Simulation summary

| Compound | Case | Method | Remark | O 1s binding energy shift in the initial-state approximation, relative to the O mean in the pristine film [eV] | Initial-state contribution to the O 1s binding energy shift, referenced to the same atom with no defect present [eV] |
|---|---|---|---|---|---|
| glassy InGaZnO4 | O atom (bonded to 1 In and 3 Zn; 3.93 Å from the defect) at interstitial H (charge +1; as a hydroxyl; nearest metals Ga at 2.5 Å, Zn at 2.5 Å, Zn at 2.7 Å, Ga at 2.8 Å and Ga at 3.0 Å) | r2SCAN | not checked against measurements; a learned potential made the glass; includes a lasting rearrangement of the glass; without the cell's charged background, about 0.2 eV higher per unit of positive charge; with the core hole its sign may differ | -0.04 | 0.06 |